First-principles data

Nb in hcp Ru at the symmetric tilt grain boundary with boundary plane (101̄1) and rotation axis [12̄10], substituting on the most compressed Ru site, one solute atom per 0.66 nm² by r2SCAN (remark: this method missed its lab check) → E_seg relative to a substitutional site in bulk Ru (negative if bound) 0.19 eV